formula	space group	method	result
Tl3ScU2Se6	C2/m	r2SCAN+rVV10 shifted to the HSE06 gap	refractive index n (λ → ∞) 3.07; ε$_{inf}$ 9.42; RI at 589 nm 2.37; double refraction at long wavelengths 0.358; optical birefringence at 589 nm 1.073; direct absorption edge (α = 1 μm⁻¹) 1.37 eV
hexagonal SrAl$_{2}$O$_{4}$	P6$_{1}$22	DFT-r2SCAN	ab-plane hole mass 5.1 m_e; effective mass of holes in the c direction 2.4 m_e